First-principles data

TiSiC2 in P3m1, uniaxial strain ε = +1% along [0001] | DFT (PBE) | E(ε) − E(0) 0.434 meV atom⁻¹ | σ_uniaxial (tensile > 0) 1.535 GPa
tetrataenite (FeNi), under biaxial strain of +2% in the (001) plane, other dimensions fixed | EAM (force field) | E(ε) − E(0) 15.98 meV atom⁻¹ | ⟨σ∥⟩ (tension positive) 11.48 GPa
CdPb3Te4 in Imma, biaxial ε∥ = -0.8%, (100) plane | DFT-LDA | E(ε) − E(0) 1.761 meV atom⁻¹ | ⟨σ∥⟩ (tension positive) -1.189 GPa
Pd3Ni5 in I4/mmm, biaxial ε∥ = -0.5%, (001) plane | MEAM (force field) | E(ε) − E(0) 0.409 meV atom⁻¹ | ⟨σ∥⟩ (tension positive) -1.045 GPa
wurtzite gallium(III) nitride, biaxial ε∥ = +2.4%, (11-20) plane | DFT (PBEsol) | E(ε) − E(0) 15.49 meV atom⁻¹ | ⟨σ∥⟩ (tension positive) 8.913 GPa
Sc5Y2N7 in R-3m, under biaxial strain of -2.25% in the (0001) plane, other dimensions fixed | PET-OMAD-S (machine-learned potential) | E(ε) − E(0) 19.17 meV atom⁻¹ | ⟨σ∥⟩ (tension positive) -11.89 GPa
SrHfO3 (strontium hafnium oxide) in Imma, uniaxial strain ε = +1% along [100] | DFT (PBEsol) | E(ε) − E(0) 0.937 meV atom⁻¹ | σ_uniaxial (tensile > 0) 2.420 GPa
Sn2GeSe3 in P-3m1, biaxial ε∥ = -3%, (10-10) plane | DFT (PBEsol) | E(ε) − E(0) 14.16 meV atom⁻¹ | ⟨σ∥⟩ (tension positive) -2.656 GPa